Computed values

LDA gives CuAu-I ordered In0.5Ga0.5As in P-4m2 (+1% uniaxial strain parallel to [110]) (remark: doubtful: it includes the strain energy of another functional's geometry) a strain energy E_s of 1.302 meV per atom.